First-principles data

formula; functional; conduction band lineup (second layer measured from the first layer) [eV]; valence band lineup (first layer measured from the second layer) [eV]; calculated band gap E_g of the first layer [eV]; calculated band gap E_g of the second layer [eV]
CdSTe (56.25% Te)/CdSeTe (18.75% Te) heterostructure, pseudomorphic on Hg0.4375Zn0.5625Te(001); HSE06 + SOC; -0.235; 0.152; 1.26; 1.17